First-principles data

a free-standing (001) film of 6 cation layers cut from monoclinic (P21/c) ZrO2 (2×1 cell, bare, doped with 2 Sc for Zr and 1 O vacancy per 54 Å² cell, dopants in the outermost cation layer) was studied in r2SCAN+rVV10 (remark: this method missed its lab check; the doped film is only metastable with the dopants in the middle; includes a rearrangement of a face with the dopants in the middle), where its E_seg relative to the middle of the film (negative means favorable) equals -0.718 eV per Sc.

a free-standing (110) film of 6 cation layers cut from rutile (P42/mnm) TiO2 (2×1 cell, bare, doped with 2 Sc for Ti and 1 O vacancy per 38 Å² cell, dopants in the second cation layer) was studied in r2SCAN on r2SCAN+rVV10 geometries (remark: the same calculation in r2SCAN+rVV10 missed its lab check), where its E_seg relative to the middle of the film (negative means favorable) equals -0.196 eV per Sc.

a free-standing (001) film of 6 cation layers cut from polar orthorhombic (Pca21) Hf0.5Zr0.5O2 (polar axis c, Hf and Zr in alternate planes, 1×2 cell, with 2 × (OH⁻ added on the positive face and H⁺ added on the negative face), doped with 2 Sc for Hf and 1 O vacancy per 53 Å² cell, dopants in the outermost cation layer at the polarization's negative face) was studied in one-shot HSE06 on r2SCAN+rVV10 orbitals and geometries (remark: the same calculation in r2SCAN+rVV10 missed its lab check; includes a rearrangement of a face with the dopants in the middle), where its E_seg relative to the middle of the film (negative means favorable) equals -0.335 eV per Sc.